DFT results

formula	symmetry	system	theory	calculated band-gap energy [eV]
ordered SnSe₀.₅S₀.₅	Pmc2₁, no. 26	-	HSE06+D3	0.75
Hg₂WO₄	C2/c, no. 15	start: r²SCAN	GW (G0W0 from r2SCAN)	3.02
LiSrNi₂N₂	Amm2, no. 38	-	r2SCAN+rVV10	0.00
LiSrAs	P6̄m2, no. 187	-	DFT-HSE06	1.21